Simulation summary

Q: What does r²SCAN+rVV10 give for the band of the torsion of SiH bonded to Si (mixed with the wag of H bonded to two Si; one mode per cell) at the reacting site after the step Si2H5* → SiH* + SiH4(g) (at two bonded surface atoms (Si-Si2H5 and Si-H)) on Si(110) slab with H atoms on the remaining surface sites (cell area 1.3 nm²) (remark: the product may have lower forms; less sure, as it couples to atoms that were held)?
A: The share of the named motion in the band is 75 %.

Task: estimate the r²SCAN+rVV10 result for the band of the rock of NH2 bonded to Si (2 modes per cell) at the reacting site after the step N-H* + Hf(NEtMe)4 → N-Hf(NEtMe)3* + HNEtMe on NH2-terminated α-cristobalite SiO2(101) (4.9 NH2/nm²) (cell area 1.6 nm²) (remark: one of several forms of this termination; the product may have lower forms).
Answer: share of the named motion in the band 36 %